Q: What does rev-vdW-DF2 give for an ordered monolayer of the phosphonic acid C10H6F17O3P (R-PO(OH)2 → RPO3* + H2, R = 1H,1H,2H,2H-perfluorodecyl) on adsorbate-free Cu(100) surface (molecules packed at 2.63 per nm², 1 to a cell) (remark: this kind of calculation missed its lab check)?
A: The monolayer thickness (from the uncoated surface's top atom to the molecules', not counting H) is 12.2 Å.